HISS predicts that a Ga dangling bond with three N back-bonds plus an added Cl atom near the interface between Si3N4 and the polar faces of Al0.25Ga0.75N (0.6 Å into the Al0.25Ga0.75N from interface 1, the metal face, (0001), of Al0.25Ga0.75N against Si3N4) (remark: one site in one model; the site was built around H, so may be tight; a lower structure may be missing; the passivant also bonds to other atoms; not checked against measurements) has a ΔE_rxn for passivation at EF = (EC + EV)/2 of Al0.25Ga0.75N (molecular Cl2 reservoir, negative = exothermic) of -1.33 eV and an energy of passivation by HCl with release of 1/2 H2 (exothermic if negative), Fermi level at mid-gap of Al0.25Ga0.75N of -0.31 eV.

HSE06+D3(BJ) gives the Cl-decorated V_S near the interface between amorphous SiO2 and monolayer MoS2 (1.5 Å into the monolayer MoS2 from interface 1) (remark: one site in one model; not checked against measurements) an E_pass with Cl2 molecules, EF at midgap of monolayer MoS2, negative means exothermic of -2.64 eV and a passivation reaction energy (negative if exothermic) from HCl, releasing 1/2 H2 (Fermi level at mid-gap of monolayer MoS2) of -1.67 eV.